Simulation summary

[r2SCAN meta-GGA] titanium disilicide (TiSi2) in Fddd, no. 70, self-supporting film (orientation (010), thickness 0.62 nm), with a the shortest axis and c the longest, 9 atomic layers, both faces Si-terminated and cut 0.72 Å above the next Ti layer, with 4.9 N atoms/nm² adsorbed in an ordered layer on the top face, 300 K, current along [10-1] (remark: not checked against measurements; partly reconstructed from the ideal cut): ballistic conductance divided by width (Gb/W) = 2.66 G₀/nm, specific ballistic conductance Gb/A = 0.334 ×10¹⁵ S/m², bulk-normalized ballistic conductance per area = 0.573, ratio of electrical conductivity to that of the bulk for a common constant relaxation time = 0.224, ballistic conductance normalised by that of the bare film for the same transport direction = 0.718
[PBEsol on rescaled r²SCAN geometries] TiAl in P4/mmm, free-standing 1.85 nm thick (111) film, indices of the four-atom cell, 8 atomic layers, 300 K, current along [11-2] (remark: not checked against measurements; a lower magnetic state may have been missed; functionals differ widely on its moments): ballistic conductance divided by width (Gb/W) = 12.1 G₀/nm, specific ballistic conductance Gb/A = 0.508 ×10¹⁵ S/m², bulk-normalized ballistic conductance per area = 0.605, ratio of electrical conductivity to that of the bulk for a common constant relaxation time = 0.356, majority-spin ballistic conductance fraction G_maj/(G_maj + G_min) = 53 %
[RPBE on rescaled r²SCAN geometries] Pd2Al3 in P-3m1, no. 164, self-supporting film (orientation (11-20), thickness 0.63 nm), 3 atomic layers, 300 K, current along [1-100] (remark: not checked against measurements): width-normalized ballistic conductance at ΔEF = -0.2 eV = 5.69 G₀/nm, width-normalized ballistic conductance at ΔEF = -0.1 eV = 5.57 G₀/nm, width-normalized ballistic conductance at ΔEF = +0.1 eV = 5.18 G₀/nm, width-normalized ballistic conductance at ΔEF = +0.2 eV = 4.72 G₀/nm
[PBEsol on rescaled r²SCAN geometries] Os2Al3 in I4/mmm, free-standing 1.1 nm thick (110) film, 5 atomic layers, 300 K, current along [1-10] (remark: not checked against measurements): width-normalized ballistic conductance at ΔEF = -0.2 eV = 7.50 G₀/nm, width-normalized ballistic conductance at ΔEF = -0.1 eV = 8.74 G₀/nm, width-normalized ballistic conductance at ΔEF = +0.1 eV = 6.91 G₀/nm, width-normalized ballistic conductance at ΔEF = +0.2 eV = 5.87 G₀/nm
[RPBE on rescaled r²SCAN geometries] titanium nitride (TiN) in Fm-3m, no. 225, self-supporting film (orientation (100), thickness 1.06 nm), 5 atomic layers, with 5.6 F atoms/nm² adsorbed in an ordered layer on the top face, 300 K, current along [011] (remark: not checked against measurements): ballistic conductance divided by width (Gb/W) = 15.2 G₀/nm, specific ballistic conductance Gb/A = 1.10 ×10¹⁵ S/m², bulk-normalized ballistic conductance per area = 0.897, ratio of electrical conductivity to that of the bulk for a common constant relaxation time = 0.784, ballistic conductance normalised by that of the bare film for the same transport direction = 0.875
[PBEsol on rescaled r²SCAN geometries] osmium monosilicide (OsSi) in Pm-3m, no. 221, self-supporting film (orientation (100), thickness 1.91 nm), 13 atomic layers, both faces Si-terminated, 300 K, current along [010] (remark: not checked against measurements; functionals differ widely on its moments): width-normalized ballistic conductance at ΔEF = -0.2 eV = 16.3 G₀/nm, width-normalized ballistic conductance at ΔEF = -0.1 eV = 17.1 G₀/nm, width-normalized ballistic conductance at ΔEF = +0.1 eV = 13.8 G₀/nm, width-normalized ballistic conductance at ΔEF = +0.2 eV = 11.8 G₀/nm
[PBEsol on rescaled r²SCAN geometries] TaC in Fm-3m, free-standing 2.23 nm thick (100) film, 10 atomic layers, 300 K, current along [001] (remark: not checked against measurements): width-normalized ballistic conductance at ΔEF = -0.2 eV = 23.9 G₀/nm, width-normalized ballistic conductance at ΔEF = -0.1 eV = 24.6 G₀/nm, width-normalized ballistic conductance at ΔEF = +0.1 eV = 27.0 G₀/nm, width-normalized ballistic conductance at ΔEF = +0.2 eV = 31.1 G₀/nm
[RPBE on rescaled r²SCAN geometries] triniobium aluminide (Nb3Al) in Pm-3n, no. 223, self-supporting film (orientation (100), thickness 1.24 nm), 9 atomic layers, both faces Al/Nb-terminated, 300 K, current along the more conductive in-plane <100> axis (remark: not checked against measurements; functionals differ widely on its moments): width-normalized ballistic conductance at ΔEF = -0.2 eV = 8.19 G₀/nm, width-normalized ballistic conductance at ΔEF = -0.1 eV = 8.76 G₀/nm, width-normalized ballistic conductance at ΔEF = +0.1 eV = 8.47 G₀/nm, width-normalized ballistic conductance at ΔEF = +0.2 eV = 8.66 G₀/nm
[RPBE on rescaled r²SCAN geometries] dimolybdenum nitride (Mo2N) in I4_1/amd, no. 141, self-supporting film (orientation (100), thickness 0.21 nm), 1 atomic layer, 300 K, current along [001] (remark: not checked against measurements): ballistic conductance divided by width (Gb/W) = 2.53 G₀/nm, specific ballistic conductance Gb/A = 0.916 ×10¹⁵ S/m², bulk-normalized ballistic conductance per area = 1.06, ratio of electrical conductivity to that of the bulk for a common constant relaxation time = 1.07, ballistic conductance fraction max(G↑, G↓)/(G↑ + G↓) = 50 %
[PBEsol on rescaled r²SCAN geometries] molybdenum disilicide (MoSi2) in I4/mmm, no. 139, self-supporting film (orientation (101), thickness 1.19 nm), 12 atomic layers, both faces Si-terminated and cut 0.99 Å above the next Mo layer, with 7.4 Cl atoms/nm² adsorbed in an ordered layer on the top face, 300 K, current along [010] (remark: not checked against measurements; the adsorbed atoms are so close that they probably repel and overlap): width-normalized ballistic conductance at ΔEF = -0.2 eV = 5.74 G₀/nm, width-normalized ballistic conductance at ΔEF = -0.1 eV = 5.48 G₀/nm, width-normalized ballistic conductance at ΔEF = +0.1 eV = 3.95 G₀/nm, width-normalized ballistic conductance at ΔEF = +0.2 eV = 3.49 G₀/nm
[RPBE on rescaled r²SCAN geometries] Pt2Al3 in P-3m1, no. 164, self-supporting film (orientation (0001), thickness 1.04 nm), 10 atomic layers, both faces Al-terminated and cut 0.97 Å above the next Pt layer, 300 K, current along [1-100] (remark: not checked against measurements): width-normalized ballistic conductance at ΔEF = -0.2 eV = 7.22 G₀/nm, width-normalized ballistic conductance at ΔEF = -0.1 eV = 6.47 G₀/nm, width-normalized ballistic conductance at ΔEF = +0.1 eV = 5.38 G₀/nm, width-normalized ballistic conductance at ΔEF = +0.2 eV = 5.15 G₀/nm
[RPBE on rescaled r²SCAN geometries] tantalum arsenide (TaAs) in I4_1md, no. 109, self-supporting film (orientation (001), thickness 4.1 nm), 28 atomic layers, unlike faces with the top one Ta-terminated, 300 K, current along the less conductive in-plane <100> axis (remark: not checked against measurements; the relaxation wasn't fully converged): ballistic conductance divided by width (Gb/W) = 8.35 G₀/nm, specific ballistic conductance Gb/A = 0.156 ×10¹⁵ S/m², bulk-normalized ballistic conductance per area = 3.86, ratio of electrical conductivity to that of the bulk for a common constant relaxation time = 2.88, majority-spin ballistic conductance fraction G_maj/(G_maj + G_min) = 48 %
[PBEsol on rescaled r²SCAN geometries] Cu in Fm-3m, free-standing 1.24 nm thick (111) film, 6 atomic layers, with 9 Cl atoms/nm² adsorbed in an ordered layer on the top face, 300 K, current along [10-1] (remark: not checked against measurements; the adsorbed atoms are so close that they probably repel and overlap): width-normalized ballistic conductance at ΔEF = -0.2 eV = 15.4 G₀/nm, width-normalized ballistic conductance at ΔEF = -0.1 eV = 16.3 G₀/nm, width-normalized ballistic conductance at ΔEF = +0.1 eV = 15.5 G₀/nm, width-normalized ballistic conductance at ΔEF = +0.2 eV = 14.8 G₀/nm
[r2SCAN meta-GGA] ruthenium monosilicide (RuSi) in Pm-3m, no. 221, self-supporting film (orientation (110), thickness 2.27 nm), 11 atomic layers, 300 K, current along [001] (remark: not checked against measurements): width-normalized ballistic conductance at ΔEF = -0.2 eV = 18.1 G₀/nm, width-normalized ballistic conductance at ΔEF = -0.1 eV = 18.1 G₀/nm, width-normalized ballistic conductance at ΔEF = +0.1 eV = 17.2 G₀/nm, width-normalized ballistic conductance at ΔEF = +0.2 eV = 16.4 G₀/nm
[RPBE on rescaled r²SCAN geometries] ditantalum nitride (Ta2N) in P-3m1, no. 164, self-supporting film (orientation (01-11), thickness 0.7 nm), 9 atomic layers, both faces Ta-terminated and cut 0.18 Å above the next N layer, 300 K, current along [2-1-10] (remark: not checked against measurements): ballistic conductance divided by width (Gb/W) = 4.39 G₀/nm, specific ballistic conductance Gb/A = 0.480 ×10¹⁵ S/m², bulk-normalized ballistic conductance per area = 0.707, ratio of electrical conductivity to that of the bulk for a common constant relaxation time = 0.493
[PBEsol on rescaled r²SCAN geometries] titanium (Ti) in P6_3/mmc, no. 194, self-supporting film (orientation (10-11), thickness 1.78 nm), 16 atomic layers, both faces Ti-terminated and cut 0.37 Å above the next layer, 300 K, current along [1-210] (remark: not checked against measurements; functionals differ widely on its moments): width-normalized ballistic conductance at ΔEF = -0.2 eV = 12.8 G₀/nm, width-normalized ballistic conductance at ΔEF = -0.1 eV = 12.1 G₀/nm, width-normalized ballistic conductance at ΔEF = +0.1 eV = 13.8 G₀/nm, width-normalized ballistic conductance at ΔEF = +0.2 eV = 15.8 G₀/nm
[RPBE on rescaled r²SCAN geometries] OsAl in Pm-3m, no. 221, self-supporting film (orientation (110), thickness 1.06 nm), 5 atomic layers, 300 K, current along [001] (remark: not checked against measurements): width-normalized ballistic conductance at ΔEF = -0.2 eV = 15.0 G₀/nm, width-normalized ballistic conductance at ΔEF = -0.1 eV = 15.0 G₀/nm, width-normalized ballistic conductance at ΔEF = +0.1 eV = 14.5 G₀/nm, width-normalized ballistic conductance at ΔEF = +0.2 eV = 13.3 G₀/nm
[PBEsol + non-self-consistent spin-orbit coupling on rescaled r²SCAN geometries] tantalum phosphide (TaP) in I4_1md, no. 109, self-supporting film (orientation (001), thickness 1.14 nm), 8 atomic layers, unlike faces with the top one Ta-terminated, with 9 Cl atoms/nm² adsorbed in an ordered layer on the top face, 300 K, current along the more conductive in-plane <100> axis (remark: not checked against measurements): ballistic conductance divided by width (Gb/W) = 6.88 G₀/nm, specific ballistic conductance Gb/A = 0.471 ×10¹⁵ S/m², bulk-normalized ballistic conductance per area = 13.2, ratio of electrical conductivity to that of the bulk for a common constant relaxation time = 12.5
[r2SCAN meta-GGA] Cu2Al3 in P-3m1, no. 164, self-supporting film (orientation (10-10), thickness 1.14 nm), 10 atomic layers, both faces Al-terminated, 300 K, current along [1-210] (remark: not checked against measurements): width-normalized ballistic conductance at ΔEF = -0.2 eV = 10.1 G₀/nm, width-normalized ballistic conductance at ΔEF = -0.1 eV = 9.47 G₀/nm, width-normalized ballistic conductance at ΔEF = +0.1 eV = 8.92 G₀/nm, width-normalized ballistic conductance at ΔEF = +0.2 eV = 9.95 G₀/nm
[PBEsol on rescaled r²SCAN geometries] PtAl2 in Fm-3m, free-standing 0.42 nm thick (110) film, 2 atomic layers, 300 K, current along [001] (remark: not checked against measurements): ballistic conductance divided by width (Gb/W) = 6.20 G₀/nm, specific ballistic conductance Gb/A = 1.15 ×10¹⁵ S/m², bulk-normalized ballistic conductance per area = 1.25, ratio of electrical conductivity to that of the bulk for a common constant relaxation time = 0.813
[RPBE on rescaled PBEsol geometries] platinum (Pt) in Fm-3m, no. 225, self-supporting film (orientation (111), thickness 0.68 nm), 3 atomic layers, with 7.5 H atoms/nm² adsorbed in an ordered layer on the top face, 300 K, current along [1-21] (remark: not checked against measurements): width-normalized ballistic conductance at ΔEF = -0.2 eV = 13.6 G₀/nm, width-normalized ballistic conductance at ΔEF = -0.1 eV = 13.4 G₀/nm, width-normalized ballistic conductance at ΔEF = +0.1 eV = 13.1 G₀/nm, width-normalized ballistic conductance at ΔEF = +0.2 eV = 11.6 G₀/nm
[RPBE on rescaled r²SCAN geometries] PtAl in P2_13, no. 198, self-supporting film (orientation (100), thickness 0.73 nm), 6 atomic layers, both faces Al/Pt-terminated and cut 0.92 Å above the next Al/Pt layer, with 4.2 N atoms/nm² adsorbed in an ordered layer on the top face, 300 K, current along the less conductive in-plane <100> axis (remark: not checked against measurements): ballistic conductance divided by width (Gb/W) = 2.90 G₀/nm, specific ballistic conductance Gb/A = 0.303 ×10¹⁵ S/m², bulk-normalized ballistic conductance per area = 1.31, ratio of electrical conductivity to that of the bulk for a common constant relaxation time = 0.899, ballistic conductance normalised by that of the bare film for the same transport direction = 0.620
[r2SCAN meta-GGA] CuAl2 in I4/mcm, free-standing 0.8 nm thick (100) film, 8 atomic layers, both faces Al-terminated and cut 1.09 Å above the next Al layer, with 3.5 Cl atoms/nm² adsorbed in an ordered layer on the top face, 300 K, current along [001] (remark: not checked against measurements): width-normalized ballistic conductance at ΔEF = -0.2 eV = 7.72 G₀/nm, width-normalized ballistic conductance at ΔEF = -0.1 eV = 7.34 G₀/nm, width-normalized ballistic conductance at ΔEF = +0.1 eV = 7.14 G₀/nm, width-normalized ballistic conductance at ΔEF = +0.2 eV = 6.75 G₀/nm
[r2SCAN meta-GGA] NiSi2 in Fm-3m, free-standing 0.62 nm thick (111) film, 6 atomic layers, both faces Si-terminated and cut 0.78 Å above the next Ni layer, 300 K, current along [1-21] (remark: not checked against measurements; magnetic here, unlike the bulk, perhaps spuriously; another spin state competes): ballistic conductance divided by width (Gb/W) = 4.47 G₀/nm, specific ballistic conductance Gb/A = 0.557 ×10¹⁵ S/m², bulk-normalized ballistic conductance per area = 0.975, majority-spin ballistic conductance fraction G_maj/(G_maj + G_min) = 65 %